- hafnium(IV) oxide, O PKA, monoclinic baddeleyite, a < b < c, β = 99°, PKA coordinated by 4 Hf, 192-atom supercell at 0 K, recoil direction about 3° from [-100] and 43° from the direction to a bonded neighbor, impact parameter 1.2 Å to the O atom 2.2 Å ahead, single trajectory at a PKA energy of 20.6 eV: r2SCAN molecular dynamics final number of hafnium vacancies (V_Hf) 0.00, final number of oxygen vacancies (V_O) 1, number of displaced atoms remaining (interstitial, off-site or antisite) 2, number of atoms that replaced another atom of the same element 0.00, final PKA displacement 3.7 Å